Mg4PbSi (P4/mmm) was studied in DFT-HSE06, where its calculated band gap equals 0.00 eV.
Within WC, AgCuSn2 (P-3m1) is found to have a calculated band gap of 0.00 eV.
Within HSE06+D3(BJ), rutile tin(IV) oxide ((001) biaxial strain, ε∥ = -3%, ε⊥ = 0) is found to have a calculated band gap of 3.45 eV. In experiments on unstrained SnO2 (P42/mnm), the band gap is 3.54 eV.
c-boron nitride (+3% [110] uniaxial strain) was studied in HSE06@PBE, where its calculated band gap equals 5.41 eV. As measured, unstrained BN (zincblende, F-43m) has a band gap of 6.4 eV (300 K).
Al6Cu (R-3) (in the AgAl6 lattice) was studied in DFT (LDA), where its calculated band gap equals 0.00 eV.
Within vdW-DF, CoNiSi2 (P4/mmm) is found to have a calculated band gap of 0.00 eV.
Ga3PSb2 (Imm2) was studied in DFT (LDA), where its calculated band gap equals 0.23 eV.
CuAu-ordered Ga0.5Al0.5N ((001)-plane biaxial strain: +1.6%) was studied in DFT-PBE, where its calculated band gap equals 2.79 eV.
Within DFT-PBEsol, hcp rhenium (P63/mmc) ((0001)-plane biaxial strain: +1.2%) is found to have a calculated band gap of 0.00 eV. Experimentally, unstrained Re (P63/mmc) has a band gap of 0 eV (a metal, no gap).
ordered Sc0.5In0.5N (P3m1) was studied in GW (G0W0@PBE), where its calculated band gap equals 2.21 eV.
Within DFT-PBEsol, PtRhRu2 (I4/mmm) is found to have a calculated band gap of 0.00 eV.
Bi2CaMg2 (P-3m1) (external pressure of 1 GPa) was studied in GW (G0W0@PBEsol), where its calculated band gap equals 1.14 eV.
Within AM05, palladium is found to have a calculated band gap of 0.00 eV. As measured, Pd (Fm-3m) has a band gap of 0 eV (a metal, no gap).
Within GW (G0W0@PBEsol), rock-salt barium monotelluride is found to have a calculated band gap of 2.61 eV.
Within revPBE+D3, Cs3Bi (Fm-3m) is found to have a calculated band gap of 0.49 eV. Experiment gives Cs3Bi (Fm-3m) a band gap of 0.55 eV (β).
Within GW (G0W0@PBE), rubidium hexachloroplumbate(IV) (Fm-3m) is found to have a calculated band gap of 2.87 eV.